formula & case & functional & remark & result \\
\hline
thermal ALD of NiSi on Ni/Si-terminated NiSi(111) from Ni(CH2CHCH2)Cp, then SiCl4, then H2 & doses: 10 Pa for 2 s then 100 Pa for 10 s then 100 Pa for 10 s, with 5 s purges & a mean-field microkinetic model on RPBE//rev-vdW-DF2 (worse than guessing on published processes) & this model missed its lab check; the model has no sink for the precursor's carbon, so any that stays limits growth; no growth of NiSi; that may be false, as this functional puts deposition too far uphill & net Ni growth per cycle (100 °C) 0.00 atoms/nm²; net Si growth per cycle (100 °C) 0.00 atoms/nm² \\
thermal ALD of NiSi2 on Si-terminated NiSi2(111) from Ni(CH2CHCH2)Cp, then Si3H8 & doses: 10 Pa for 2 s then 100 Pa for 10 s, with 5 s purges & a mean-field microkinetic model on rev-vdW-DF2 (worse than guessing on published processes) & this model missed its lab check; growth from the precursor alone may be false; the model has no sink for the precursor's carbon, so any that stays limits growth; self-limited growth & net Ni growth per cycle (200 °C) 5.9 atoms/nm²; net Si growth per cycle (200 °C) 12 atoms/nm²; net Ni growth per cycle (300 °C) 7.4 atoms/nm²; net Si growth per cycle (300 °C) 15 atoms/nm²; net Ni growth per cycle (400 °C) 8.1 atoms/nm²; net Si growth per cycle (400 °C) 16 atoms/nm² \\